Simulation summary

Formula  Symmetry  Method  Mean distance d_avg of the 10 nearest atoms from the Tl site [Å]
Tl₂Al₅  C2/m, #12  LDA  3.192